CuPTe3 [P4_2/mnm] by MACE-MPA-0 (machine-learned potential) => isotropic shear modulus μ (Hill approximation) 8.36 GPa, Hill Young's modulus EH 18.82 GPa, elastic stiffness c11 14.10 GPa, elastic stiffness c12 3.30 GPa, elastic stiffness c13 3.64 GPa, elastic stiffness c33 30.19 GPa
HfCdMg2 [P4/mmm], on the lattice of TiCdMg2 by PET-MAD-S 1.6 (machine-learned potential) => isotropic shear modulus μ (Hill approximation) 32.32 GPa, Hill Young's modulus EH 85.59 GPa, elastic stiffness c11 96.84 GPa, elastic stiffness c12 84.61 GPa, elastic stiffness c13 65.55 GPa, elastic stiffness c33 105.4 GPa
MnFe5Pt2 [I4/mmm] by PET-OMat-S (machine-learned potential) => isotropic shear modulus μ (Hill approximation) 51.10 GPa, Hill Young's modulus EH 133.8 GPa, elastic stiffness c11 225.2 GPa, elastic stiffness c12 31.92 GPa, elastic stiffness c13 102.8 GPa, elastic stiffness c33 133.6 GPa
ZrMn6GaPb5 [P-6m2] by SevenNet-l3i5 (machine-learned potential) (remark: not the ground state) => isotropic shear modulus μ (Hill approximation) 34.12 GPa, Hill Young's modulus EH 87.52 GPa, elastic stiffness c11 122.7 GPa, elastic stiffness c12 47.32 GPa, elastic stiffness c13 27.59 GPa, elastic stiffness c33 153.8 GPa
lanthanum yttrium aluminum oxide LaYAl2O6 [P4/mmm] by MACE-MPA-0 (machine-learned potential) => isotropic shear modulus μ (Hill approximation) 123.3 GPa, Hill Young's modulus EH 305.3 GPa, elastic stiffness c11 333.6 GPa, elastic stiffness c12 126.9 GPa, elastic stiffness c13 122.1 GPa, elastic stiffness c33 338.5 GPa
GaAlBi2ScN5 [Cm] by PBEsol => isotropic shear modulus μ (Hill approximation) 34.57 GPa, Hill Young's modulus EH 94.59 GPa, ν_VRH 0.368, aggregate compressional wave velocity VP 4.813 km/s, transverse wave speed cT in a polycrystalline solid 2.199 km/s, Debye temperature derived from elastic moduli 301.7 K
lithium uranium oxide LiUO3 [R-3c] by SevenNet-l3i5 (machine-learned potential) => isotropic shear modulus μ (Hill approximation) 48.90 GPa, Hill Young's modulus EH 128.9 GPa, elastic stiffness c11 184.4 GPa, elastic stiffness c12 84.54 GPa, elastic stiffness c13 91.00 GPa, elastic stiffness c33 161.4 GPa
CoAu2SnIn [P3m1] by MACE-MPA-0 (machine-learned potential) => isotropic shear modulus μ (Hill approximation) 25.19 GPa, Hill Young's modulus EH 68.41 GPa, elastic stiffness c11 111.6 GPa, elastic stiffness c12 69.16 GPa, elastic stiffness c13 54.83 GPa, elastic stiffness c33 141.0 GPa